Computed values

SnZrMoS6 (P3m1) by r2SCAN+rVV10 → energy of formation -1.00 eV/atom
Ti3Mo2 (R-3m) by MACE-MPA-0 (machine-learned potential) → volume 16.2 Å³/atom